Calculated properties

Task: estimate the evGW@r²SCAN result for rhombohedral RbBiCl6 (R-3m) (on the lattice of CsBiCl6).
Answer: computed direct gap Eg,dir 4.132 eV

Task: estimate the WC result for NpCuSbO (P4/nmm).
Answer: density of states within about 0.2 eV of the Fermi energy 1.527 states/eV per atom, spin polarisation of the electronic states near the Fermi level 86.93 % and maximum local spin moment 3.186 Bohr magnetons